Computed values

1. SnNb<sub>2</sub> (space group #194): LDA electronic density of states near the Fermi level (within about 0.2 eV) 0.969 states/eV per atom
2. RuCo (space group #166), at 9 GPa: SCAN electronic density of states near the Fermi level (within about 0.2 eV) 1.216 states/eV per atom, mean Fermi velocity ⟨v<sub>F</sub>⟩ 4.343 10⁵ m/s
3. Fe<sub>2</sub>NaSb<sub>2</sub> (space group #139), uniaxial strain ε = -0.8% along [100]: PBEsol electronic density of states near the Fermi level (within about 0.2 eV) 0.496 states/eV per atom, spin polarisation near the Fermi level 3.98 %, maximum local spin moment 2.059 Bohr magnetons, elastic strain energy 0.080 meV per atom, uniaxial stress (tension positive) -0.130 GPa
4. GaNi<sub>6</sub>Mg (space group #123): r2SCAN electronic density of states near the Fermi level (within about 0.2 eV) 0.573 states/eV per atom, spin polarisation near the Fermi level -62.83 %, maximum local spin moment 0.522 Bohr magnetons
5. ZrKS<sub>2</sub> (space group #166): PBEsol electronic density of states near the Fermi level (within about 0.2 eV) 0.419 states/eV per atom, mean Fermi velocity ⟨v<sub>F</sub>⟩ 4.995 10⁵ m/s, Hill shear modulus 38.46 GPa, Young's modulus (Voigt–Reuss–Hill average) 95.61 GPa, elastic tensor component C<sub>11</sub> 119.5 GPa, elastic tensor component C<sub>12</sub> 30.79 GPa
6. CoTa<sub>7</sub> (space group #229): HSE12s electronic density of states near the Fermi level (within about 0.2 eV) 0.802 states/eV per atom
7. GaAlCu<sub>2</sub>Y (space group #107), at 5 GPa: r2SCAN electronic density of states near the Fermi level (within about 0.2 eV) 0.465 states/eV per atom
8. tetragonal neodymium cobalt oxide Nd2CoO4 (space group I4/mmm): PBEsol (remark: doubtful) electronic density of states near the Fermi level (within about 0.2 eV) 2.016 states/eV per atom, spin polarisation near the Fermi level 67.79 %
9. NbS<sub>2</sub> (space group #42): PBEsol electronic density of states near the Fermi level (within about 0.2 eV) 0.906 states/eV per atom, mean Fermi velocity ⟨v<sub>F</sub>⟩ 2.383 10⁵ m/s
10. BiAlRu<sub>3</sub>Y (space group #187): MGGAC electronic density of states near the Fermi level (within about 0.2 eV) 0.821 states/eV per atom, spin polarisation near the Fermi level -34.43 %, maximum local spin moment 0.623 Bohr magnetons
11. CuNb<sub>3</sub> (space group #65): r2SCAN+rVV10 electronic density of states near the Fermi level (within about 0.2 eV) 0.763 states/eV per atom, mean Fermi velocity ⟨v<sub>F</sub>⟩ 4.391 10⁵ m/s
12. CuZnPt<sub>2</sub>Mn<sub>4</sub> (space group #21): BEEF-vdW electronic density of states near the Fermi level (within about 0.2 eV) 0.482 states/eV per atom, maximum local spin moment 3.540 Bohr magnetons
13. CuZr<sub>2</sub>As<sub>2</sub> (space group #194): PBEsol electronic density of states near the Fermi level (within about 0.2 eV) 0.509 states/eV per atom, Hill shear modulus 57.85 GPa, Young's modulus (Voigt–Reuss–Hill average) 152.1 GPa, elastic tensor component C<sub>11</sub> 219.5 GPa, elastic tensor component C<sub>12</sub> 113.2 GPa, elastic tensor component C<sub>13</sub> 109.6 GPa
14. NiAu (space group R-3m), on the lattice of PtAu: PBEsol+SOC electronic density of states near the Fermi level (within about 0.2 eV) 1.506 states/eV per atom, maximum local spin moment 0.563 Bohr magnetons, maximum magnitude of the site-projected orbital moment 0.086 Bohr magnetons
15. Pt (space group #166): vdW-DF-cx electronic density of states near the Fermi level (within about 0.2 eV) 1.895 states/eV per atom, mean Fermi velocity ⟨v<sub>F</sub>⟩ 3.383 10⁵ m/s
16. CrMn<sub>2</sub>Si (space group #139): LDA (remark: doubtful) electronic density of states near the Fermi level (within about 0.2 eV) 1.248 states/eV per atom, spin polarisation near the Fermi level 27.86 %, Hill shear modulus 62.40 GPa, Young's modulus (Voigt–Reuss–Hill average) 173.1 GPa, elastic tensor component C<sub>11</sub> 385.9 GPa, elastic tensor component C<sub>12</sub> 162.4 GPa